Calculated properties

According to DFT-r2SCAN, the Co(Re) alloy at 450 K has a free energy of segregation to grain boundaries of -0.315 eV, a segregation energy at the deepest site of -0.618 eV and a volume added per dissolved atom of 4.129 Å³.